Calculations on a P4mm PbTiO3(001) slab between two SrO-terminated SrRuO3(001) electrodes held at the same potential (17 cation planes thick, ending in TiO2, cubic perovskite SrRuO3 strained to fit the film, abrupt single-domain model, with Zr in place of all the outermost cations at its top interface, at the bottom electrode) with RPBE on r²SCAN+rVV10 geometries (remark: the same calculation in r2SCAN+rVV10 missed its lab check; sensitive to spin; a band edge is near the Fermi level in r2SCAN+rVV10, so carriers may spill into the film; carriers spilled into the film in r2SCAN+rVV10, so barriers and fields reflect a pinned band edge, not the interface; includes any change in the interface's bonding) yield an n-type SBH difference between polarization states (away from minus toward the electrode) of 1.80 eV.
With r²SCAN+rVV10 on r²SCAN geometries, we obtain for one impact of a neutral 5 eV Ar atom on graphite cut parallel to the (0001) plane (snapshot at maximum force on the projectile, 60° off normal, 0 K slab, initial line of flight 1.38 and 1.31 Å from two outermost-layer C atoms) (remark: not checked against measurements; one trajectory, not a mean) a potential energy with respect to the substrate at rest and the projectile at infinite separation of 0.85 eV.
With r²SCAN+rVV10 on rescaled rev-vdW-DF2 geometries, we obtain for Pt-doped stepped Ru(10-15) (one dopant atom on the Ru site 3.9 Å below the surface) (remark: the same calculation in rev-vdW-DF2 missed its lab check on pure metals) a substitutional energy of Pt at the Ru site (μ_Pt and μ_Ru from the pure solids) of -0.03 eV.
Calculations on wz-ZnO with a cation-site Mg concentration of 50% (zero pressure, one Zn24Mg24O48 SQS) with DFT-LDA (remark: not checked against measurements) yield a longitudinal sound velocity v_33^D of 7.08 km s⁻¹.
Calculations on gaseous BMe(AsH3) (name: (arsine)(methyl)boron) with ωB97X-D3(BJ) (remark: a ground state's spin is unsure) yield a Hirshfeld charge of the boron atom of -0.02 e, a Hirshfeld charge on the CH₃ ligand of -0.03 e and a Hirshfeld charge on the arsine ligand of 0.05 e.
With r2SCAN meta-GGA, we obtain for B at an interstitial site (B_i) in TiN (Fm-3m) (a further low-energy defect structure, 4 N adjacent to the B atom, which lies 1.84 Å from the closest ideal N site) (remark: not checked against measurements) an E − E_ref (no ZPE, ref. = most stable site in r2SCAN, with B adjacent to 3 N + 1 Ti) of 0.06 eV.
Calculations on dissociation of adsorbed CN into C* and N* on Rh(111) with harmonic transition-state theory on rev-vdW-DF2 (remark: this method missed its lab check on barriers) yield a log10 of the forward rate constant in s⁻¹ at 200 °C of -2.1, a log10 of the forward rate constant in s⁻¹ at 300 °C of 0.4, a log10 of the forward rate constant in s⁻¹ at 400 °C of 2.2 and a log10 of the reverse reaction rate per site in s⁻¹ at unit coverages and 300 °C of -2.8.
With CCSD(T)//ωB97X-D3(BJ), we obtain for electron ionization of gaseous NiO with loss of a neutral oxygen atom to leave Ni⁺ + 2e⁻ (remark: not checked against measurements; a large triples correction) a thermochemical threshold E_th(0 K) of 11.67 eV.
With r²SCAN+rVV10, we obtain for wurtzite AlN with Sc on 8.33% of the cation sites (stress-free, one quasi-random Al44Sc4N48 cell) a volume per cation of 21.31 Å³, a ratio of lattice constants c/a of 1.587 and a mean wurtzite internal parameter u of 0.3842.
Calculations on the gas-phase dissociative electron attachment e⁻ + Ga(tBu) → Ga + tBu⁻ with r²SCAN-D4//ωB97X-D3(BJ) (remark: not checked against measurements) yield a thermochemical threshold E_th(0 K) of 2.15 eV.
With one-shot HSE06 on r²SCAN+rVV10 orbitals and geometries, we obtain for a free-standing (110) film of 5 cation layers cut from α-PbO2-type (Pbcn) SnO2 (indexed on a 4.7 × 5.7 × 5.2 Å cell, bare) (remark: not checked against measurements) a surface energy per unit area (mean of both faces) of 1.40 J/m2, a total energy referenced to the bulk rutile structure (space group P42/mnm) of 399.8 meV per cation and a relative energy of the corresponding bulk phase (bulk rutile, P42/mnm, taken as zero) of 59.5 meV per cation.
With ωB97M-V without VV10//ωB97X-D3(BJ), we obtain for gaseous MnMe(CO)3 (name: tricarbonyl(methyl)manganese) (remark: a ground state's spin is unsure) a μ of 1.82 D.
Calculations on gaseous GeF2Br (name: bromodifluorogermyl radical) with ωB97X-D3(BJ) yield a distance between the central Ge atom and a coordinating F atom of 1.730 Å, a R_Ge–Br of 2.289 Å, a Br-Ge-F bond angle of 109 degrees and a θ(F–Ge–F) of 104 degrees.
Calculations on the aqueous-phase ligand exchange [Zn(H2O)6]²⁺ + SO3²⁻ → [Zn(SO3)(H2O)5] + H2O (ligand, in any protonation state: sulfite) with ωB97M-V/SMD//B3LYP-D4 with 12 explicit outer waters plus a DLPNO-CCSD(T) correction found without them (remark: the same calculation in ωB97M-V/SMD missed its lab check; the method's mean absolute error on like measurements is 2.3 log units) yield a log₁₀ K_bind (25 °C) of 5.9.
Calculations on Ru replacing Ge (Ru_Ge) in alpha-quartz GeO2 (P3121) with r²SCAN with HSE06 band edges yield a ZPL position for hole capture by a center of charge 0 of 2.97 eV, a reorganization energy for hole capture by the q = 0 defect of 0.91 eV, an average vibrational quantum for hole capture by a center of charge 0 of 76 meV, a lower bound on the Huang–Rhys factor S for hole capture in charge state 0 of 12.1, a crossing-point barrier for nonradiative multiphonon hole capture by the center in charge state 0 of 1.16 eV and a luminescence band width at 300 K for capture of a hole by the defect with charge 0 of 0.65 eV.
With ωB97M(2)//PBE0-D3(BJ), we obtain for the gas-phase reaction Ru(acac)2(cod) + NH3 → Ru(NH2)(acac)(cod) + Hacac (acac: acetylacetonato, cod: 1,5-cyclooctadiene) (remark: not checked against measurements) a molar enthalpy of reaction, Δ_rH_m, at 298 K of 134.9 kJ/mol.
With optB88-vdW//rev-vdW-DF2, we obtain for the reaction TiI2* → TiI* + I* on Al-terminated γ-TiAl(110) (remark: this method puts whole depositions too far uphill) a reaction energy relative to isolated adsorbed species, without coadsorbate interactions of 0.62 eV.
With PBE0-D3(BJ), we obtain for the gas-phase reaction MoCl5(NH3) → MoCl5 + NH3 (remark: this method missed its lab check) a bond dissociation enthalpy, ΔH_298 of 102.5 kJ/mol and a ΔS_rxn at 298 K and 1 bar of 150 J/(mol K).
Calculations on tetragonal P42/nmc ZrO2 with Sn substituting 3.12% of the cations (zero pressure, one Zr31SnO64 SQS) with r2SCAN meta-GGA (remark: the same calculation in r2SCAN+rVV10 missed its lab check) yield a mean static relative permittivity at constant strain of 58.9, a minimum principal value of the static relative permittivity tensor at fixed strain of 18.3, a middle eigenvalue of the static dielectric tensor at fixed strain of 74.1 and a greatest principal value of the static relative permittivity tensor at zero strain change of 84.4.
With ωB97M-V/SMD//B3LYP-D4, we obtain for the aqueous cleavage of the Si-As bond of SiH2(OH)-AsH2 (a cluster model of arsenic-doped silicon) by HF (3 additional explicit H₂O, etchant at 1 mol L⁻¹, associative reaction path) (remark: this method missed its lab check; the change with temperature is unreliable) an effective activation Gibbs energy at 80 °C (maximum rise above the lowest preceding minimum, reactants included) of 66.6 kJ/mol and a log₁₀(k_TST/s⁻¹) per bond (80 °C, [etchant] = 1 M) of 3.0.
With HSE06 hybrid DFT, we obtain for F on O's site in a stack of orthorhombic Hf0.5Zr0.5O2 between TiN(111) electrodes with 5.6 more O per nm² (3.8 Å from the electrode's outer plane at interface 1, in the orthorhombic Hf0.5Zr0.5O2, at a site bonded to 2 Hf + 1 Zr, 6.3×10¹³ per cm²) (remark: one site in one model; run without spin; only its sign was checked against measurements) a ΔΦ_e, positive for increasing effective work function of -0.14 eV.
With DLPNO-CCSD(T)/CBS//B3LYP-D4 plus ωB97M-V/SMD solvation, we obtain for the conversion of CH3C(O)OOH and GeH2F(SiH3) to CH3COOH and GeHF(OH)(SiH3) in an aqueous medium (solutes in molecular (undissociated) form, 1 M in pure water, implicit solvation only) (remark: checked against only a few measurements) a G(products) − G(reactants) at 25 °C of -388.6 kJ/mol.
Calculations on the calcium–manganese neutral-atom pair in isolation (pair energy minus the sum of the isolated-atom energies, lowest state found) with scalar-relativistic LDA (remark: not checked against measurements) yield a two-body interaction energy at 1.8 Å separation of 0.297 eV, a two-body interaction energy at 2 Å separation of -0.201 eV, a two-body interaction energy at 2.2 Å separation of -0.324 eV, a two-body interaction energy at 2.4 Å separation of -0.258 eV, a two-body interaction energy at 2.6 Å separation of -0.494 eV and a two-body interaction energy at 2.8 Å separation of -0.542 eV.
With r2SCAN meta-GGA, we obtain for an O atom (bonded to 3 Ga; 3.19 Å from the defect) at an O vacancy (charge 0; the missing O was bonded to 2 In and 1 Zn; nearest metals Zn at 1.7 Å, In at 1.8 Å, In at 2.2 Å, Zn at 2.7 Å and Zn at 3.1 Å) in InGaZnO4 (amorphous) (remark: not checked against measurements; a learned potential made the glass; with the core hole its sign may differ) an O 1s XPS binding energy shift (initial-state approximation) referenced to the mean of all O sites in the defect-free film of 0.38 eV and an O 1s binding energy shift without final-state effects, relative to the same atom in the absence of the defect of -0.07 eV.